## AlZn2Ca4 in R-3m, No. 166
PBEsol results
atomic volume: 27 Å3/atom

## Hf4NbWSe6Te6 in P1
rVV10 results
atomic volume: 27 Å3/atom